Al$_{2}$GaP$_{2}$Sb in I$\bar{4}$m2
functional: DFT-HSE06
calculated smallest direct gap: 1.798 eV
hole mass (harmonic mean over directions): 0.252 m_e

Pt$_{14}$NbHf in Cmmm
functional: GFN1-xTB (tight binding)
remark: doubtful: it includes the strain energy of another functional's geometry
energy of mixing from HfPt7 and NbPt7 in the I4/mmm structure: -60.69 meV/atom

In5Ga3As8 in Pm, neutral In interstitial, 32-atom cell, from the pure elements
functional: WC
remark: doubtful: it includes the strain energy of another functional's geometry
defect formation energy: 2.83 eV

SnHfS$_{4}$ in P$\bar{3}$m1, Al$_{\mathrm{Sn}}$ defect, doped with 16.7% aluminum
functional: DFT (LDA)
calculated widest gap near the Fermi level: 0.549 eV
calculated gap between filled and empty levels: 0.000 eV